According to r2SCAN+rVV10, Se$_{65}$Ge$_{18}$Te$_{9}$Sb$_{8}$ glass (remark: a learned potential made the glass) has a ρ of 4.510 g cm⁻³, a modulus of elasticity in tension of 14.9 GPa, a mean coordination of 2.48, a mean nearest-neighbour bond distance of 2.461 angstrom and a formation energy of -0.129 eV/atom.